First-principles data

Ti4C3Bi(11-20) (space group No. 166) (thickness t = 6.3 Å) was studied in HSE06 hybrid DFT, where its work function φ equals 3.55 eV.
Within DFT-LDA, Ag9Cu(110) (space group No. 123) (thickness t = 8.1 Å) is found to have a work function φ of 4.73 eV.
Experimentally, ZrAl3 (phase not stated) has a work function of 3.31 eV (1400 K, approximate). D023 ZrAl3(100) (space group No. 139) (thickness t = 10.0 Å) was studied in DFT-LDA, where its work function φ equals 4.45 eV.
Ta5W4Pt(110) (space group No. 123) (thickness t = 9.1 Å) was studied in HSE12, where its work function φ equals 4.88 eV.